Simulation summary

At the HSE06 level, Bi2Fe2Ga2O9 [Pbam] shows a theoretical smallest direct gap of 3.18 eV and a theoretical E_gap with SO coupling of 3.15 eV.

At the r2SCAN level, MgHfRuRh [F-43m] shows a L* (CIELAB colour) of 72, a colour parameter a* of 12, a b* coordinate in CIELAB colour space of 2 and a chroma in the CIE L*a*b* colour space of 12.